| formula | symmetry | system | method | remark | result |
|---|---|---|---|---|---|
| Ba4Sn2TiRuO12 | I4/mmm | - | MACE-MPA-0 (machine-learned potential) | - | modulus of rigidity (Hill average) 83.03 GPa; Young's modulus E in the Hill approximation 208.3 GPa; maximum zone-centre vibrational frequency of the computational cell 718.7 cm⁻¹; mixing energy relative to Ba2SnTiO6 and Ba2SnRuO6 in the P4/mmm structure -12.99 meV atom⁻¹ |
| Be5O4S | R3m | neutral oxygen vacancy (site 3 of 4), 40-atom host supercell, chemical potentials taken from the elemental phases | WC | doubtful: it includes the strain energy of another functional's geometry | defect formation energy 7.29 eV |
| Mg2MnB6 | C2/m | - | PET-OMat-S (machine-learned potential) | - | bulk modulus B0 224 GPa |
| Li3Ga2AlS5O | Cm | - | SevenNet-0 (machine-learned potential) | - | formation energy from the elements -1.15 eV atom⁻¹ |
| WSSe | P-3m1 | freestanding sheet, 2L | HSE06@PBE | - | E_vac − E_VBM 4.69 eV |
| zinc-blende GaN | F-43m | (110) surface, 6.4 Å film | PET-OMAD-S (machine-learned potential) | - | E_surf 1.86 J/m2 |
| GeSi2N4 (010) | P21/m | thickness t = 7.4 Å | PBE | - | E_vac − E_VBM 5.97 eV |
| GaAlO3 | R3c | zinc dopant on a gallium site, site fraction 1/8 | PBEsol | - | energy of substitution 3.06 eV |